Task: estimate the r²SCAN ΔSCF on r²SCAN+rVV10 geometries result for an O atom (in C5HF6O2; bonded to C, and to Hf of the surface) of reacted hexafluoroacetylacetone (enol) (split into C5HF6O2 (on Hf) and H (on O)) on hydroxylated monoclinic HfO₂(-111) slab carrying 2.3 terminal OH groups, 2.3 bridging OH groups and 2.3 H₂O molecules per square nanometer of surface (adsorbed at an areal density of 0.76/nm²) (remark: its lab check passed, but had no case like this; other products may be lower).
Answer: core-level O 1s binding energy (from the vacuum level of the adsorbate-free surface, calibrated to one measured line) 536.99 eV, core-level O 1s binding-energy shift (relative to the substrate's own line) 2.26 eV, initial-state part of the O 1s shift (relative to the substrate's own line) 1.53 eV and final-state (screening) part of the O 1s shift (relative to the substrate's own line) 0.73 eV

Task: estimate the transition-state theory on ωB97M-V//r²SCAN+rVV10 result for the reaction O-SiH2I* + H2O → O-SiH2(OH)* + HI (co-reactant's ligand exchange; following O-H* + SiH2I2 → O-SiH2I* + HI; the grafted Si is bonded to one O of the surface) on OH-terminated α-cristobalite SiO₂(101), 4.9 single SiOH/nm² (in-plane supercell area 1.63 nm²) (remark: r2SCAN+rVV10 missed its lab check on barriers).
Answer: log10 of the rate of crossing the barrier in s⁻¹ (from the gas at 1 Torr, per free site, 100 °C) 0.8, log10 of the rate of crossing the barrier in s⁻¹ (from the gas at 1 Torr, per free site, 200 °C) 0.8, log10 of the rate of crossing the barrier in s⁻¹ (from the gas at 1 Torr, per free site, 300 °C) 0.8, log10 of the rate of crossing the barrier in s⁻¹ (from the gas at 1 Torr, per free site, 400 °C) 0.8, log10 of the rate constant of crossing the barrier in s⁻¹ (from the adsorbed state, 100 °C) 3.7 and log10 of the rate constant of crossing the barrier in s⁻¹ (from the adsorbed state, 200 °C) 5.4

Task: estimate the PBEsol on r²SCAN+rVV10 geometries result for a shorted capacitor of polar (Pca21) Hf0.5Zr0.5O2 (001) between O-ended RuO2(100) electrodes (8 cation planes thick, ordered alloy, rutile RuO2 strained to fit the film, abrupt single-domain model, polarization counted from cubic fluorite, with 1/2 O added for each outermost cation at its top interface) (remark: not checked against measurements; sensitive to spin).
Answer: difference between the polarities in the two interfaces' mean electron barrier (polarized up minus down) 0.63 eV

Q: What does r²SCAN molecular dynamics give for the recoil ejection of AlCl from the surface of aluminum (110) (clean starting surface, added chlorine coverage 4.4 nm⁻²) (kick along the outward normal to the group fragment of 1 Al and 1 Cl as a whole with ligands that it shared with its neighbours, which has 7 Al-Al, 1 Al-Cl and 1 Cl-Al bonds to the surface and whose Al lies 2.12 Å below the highest atom, 0.90 nm² cell at 0 K) (remark: this method missed its lab check on differences between elements' cohesive energies; it probably has to squeeze past another atom; the threshold for a recoil of one of its atoms alone could be quite different)?
A: The threshold recoil energy is 3.15 eV and the ratio of the threshold recoil energy to the frozen-atom removal energy is 1.10.